{"formula": "β-Ga2O3 (C2/m) with H on 1.67% of the O sites (9.5×10²⁰ cm⁻³)", "case": "periodic array of neutral dopants, site beside 3 Ga (1 of them tetrahedral), at the undoped r2SCAN lattice, site symmetry m, no spin-orbit coupling", "xc": "LAK on r²SCAN geometries", "remark": "not checked against measurements; another form is close in energy, and other methods may prefer it", "relative band velocity at EF (doped/undoped, with the dopant-array band-folding correction)": 0.82, "Bloch spectral weight of the unfolded band at the Fermi level EF [%]": 82, "projection of the band onto H atoms at the Fermi surface [%]": 0.5, "wavefunction weight of the undoped band on the replaced atom at kF [%]": 0.8}
{"formula": "Sb-substituted 3C-SiC (F-43m) at a doping level of 1.8×10²¹ atoms/cm³ (3.7% of Si lattice positions)", "case": "periodic array of neutral dopants, at the undoped r2SCAN lattice, no spin-orbit coupling", "xc": "HSE06 on r²SCAN geometries", "remark": "not checked against measurements", "relative band velocity at EF (doped/undoped, with the dopant-array band-folding correction)": 1.02, "Bloch spectral weight of the unfolded band at the Fermi level EF [%]": 99, "projection of the band onto Sb atoms at the Fermi surface [%]": 9.1, "wavefunction weight of the undoped band on the replaced atom at kF [%]": 2.5}